Crystal	Case	Theory	Remark	Baseline mean ICOHP per surviving O–Ti back bond, prior to modification, surface O that goes on to bond 1 added H [eV]	Mean ICOHP of the intact O–Ti back bonds after modification, for surface O bonded to 1 added H [eV]
HBr-adsorbed anatase TiO$_2$(001) (10.9 HBr/nm², initially bare)	1.28 nm² cell	r2SCAN+rVV10	a lower structure may exist; a rebuilt layer, which a real surface needn't reach; from a provisional projection; the starting surface has a lower form	-4.60	-3.72